Computed values

formula	system	theory	remark	result
3C-silicon carbide	B atom occupying a C lattice site (B_{C}), defects of charge -1 at 1 × 10²⁰ cm⁻³, no scattering by free electrons or holes	r2SCAN + T-matrix and Boltzmann transport	this method missed its lab check on dopants that give free carriers; the defect's scattering is probably a little low; the change in the bonds probably reaches beyond the atoms calculated	defect contribution to the mean phonon scattering rate at 2 THz 0.012 ns⁻¹; defect contribution to the mean phonon scattering rate at 3 THz 0.059 ns⁻¹; defect contribution to the mean phonon scattering rate at 4 THz 0.20 ns⁻¹; defect contribution to the mean phonon scattering rate at 6 THz 1.3 ns⁻¹; defect contribution to the mean phonon scattering rate at 8 THz 7.5 ns⁻¹; defect contribution to the mean phonon scattering rate at 12 THz 18 ns⁻¹
monoclinic gallium oxide	Na atom occupying a Ga lattice site (Na_{Ga}), octahedral Ga site, -2 charge state, free-carrier scattering neglected, defect concentration 1×10²⁰ cm⁻³	PBEsol (partly with r2SCAN force constants) + T-matrix and Boltzmann transport	the same calculation in r2SCAN missed its lab check on dopants that give free carriers; the defect's scattering is probably a little low; the longest shear waves are probably too slow	defect contribution to the mean phonon scattering rate at 1 THz 0.40 ns⁻¹